gas-phase protonolysis TS for In(CH₃)I₂ + HI → InI₃ + CH₄, singlet reaction channel | ωB97X-D3(BJ) | r_In–C (breaking bond) 2.25 angstrom | Mayer bond order of the breaking In–C bond 0.77 | r_H–I (breaking bond) 1.81 angstrom | Mayer bond order of the breaking H–I bond 0.61 | forming In–I bond length 2.89 angstrom | forming-bond In-I Mayer BO 0.51